Computed values

crystal  symmetry  case  theory  result  lab value
high quartz (SiO2)  -  uniaxial [0001] strain of +1.6%  DFT (r2SCAN)  length of lattice vector a 5.029 angstrom; c lattice constant 5.633 angstrom; mass per unit volume 2.426 g/cm3; average nearest-neighbour interatomic distance 1.610 angstrom; shortest bond length from O to its first coordination sphere 1.610 angstrom; longest center-to-vertex distance in the O coordination polyhedron 1.610 angstrom  unstrained SiO2 (high quartz, P6222): density 2.52 g/cm³ (theoretical density, high-temperature phase); unstrained SiO2 (β-quartz, P6222): a = 4.999, c = 5.459 Å
HfZr2CrC4  P-1  C2/m ordering  hybrid DFT (HSE06)  magnetic moment per atom 0.26 μB/atom  -
IrAg2Ni  I4/mmm  -  PBEsol+DMFT  long-time d-shell moment in the paramagnet (maximum over sites) 0.507 μB; highest instantaneous on-site magnetic moment of the d electrons 1.055 μB; mass enhancement m*/m 1.721  -
NbSn2S2Se4  P3m1  -1.2% (0001) biaxial strain  SCAN+rVV10  N(E) within ~0.2 eV of E_F 0.520 states/eV per atom; strain energy per atom 3.280 meV atom⁻¹; average in-plane stress (tensile positive) -2.026 GPa  -
KHI2  R-3m  -  BEEF-vdW  conduction-band effective mass 0.43 mₑ  -
Cd3HgSeS3  Ima2  -  hybrid DFT (HSE06)  total energy with respect to the Amm2-ordered phase 3.482 meV atom⁻¹  -
C6H2F4O2  P2_1/c  +3% (010) biaxial strain  HSE06+D3(BJ)  theoretical E_gap 4.32 eV  -
WOF4  C2/c  on the lattice of ReOF4  DFT (PBEsol)  theoretical lowest direct bandgap 4.477 eV  -
Mn2AlB2 MAB phase  -  -2.4% (100) biaxial strain  PBEsol+DMFT  long-time d-shell moment in the paramagnet (maximum over sites) 0.370 μB; highest instantaneous on-site magnetic moment of the d electrons 1.825 μB; mass enhancement m*/m 1.512  -
PtV2S6  C2/m  uniaxial [010] strain of +1%  r2SCAN+D3(BJ)  cell volume per atom 17.5 Å³/atom  -
Ca4BiTe2Br  P2  -  hybrid DFT (HSE06)  cell volume per atom 32.5 Å³/atom  -
YSc2GaC  P4/mmm  -  r2SCAN-L  cell volume per atom 19.4 Å³/atom  -